Computed values

a neighbouring Re_Mo + O_Se defect pair in a free-standing 2H-MoSe2 monolayer was studied in HSE06 (remark: such sites, shapes and spins missed their lab check), where its separation between the Re atom and its closest neighbour, O, for q = 0 equals 2.03 Å, its atomic charge of Re by Bader partitioning, total charge 0 equals 0.93 e, its separation between the O atom and its closest neighbour, Re, for q = 0 equals 2.03 Å, its atomic charge of O by Bader partitioning, total charge 0 equals -1.08 e, its total magnetic moment (spin only) in charge state -1 equals 0.0 μB and its separation between the Re atom and its closest neighbour, O, for q = -1 equals 2.04 Å.